(OH + H)/Ge(100)-(2×1) (one pair per dimer, all OH on one side of the row), Ti atom (in Cl3Ti; bonded to 3 Cl, and to O of the surface) of the adsorbed product of the step O-H* + TiCl4 → O-TiCl3* + HCl, surface coverage 0.78 nm⁻² by r2SCAN+rVV10 (remark: the product may have lower forms) → shortest bond length Ti-Cl 2.19 Å, longest bond length Ti-Cl 2.24 Å, bond length Ti-O (to the surface) 1.73 Å, height above the adsorbate-free surface's top heavy atom 1.1 Å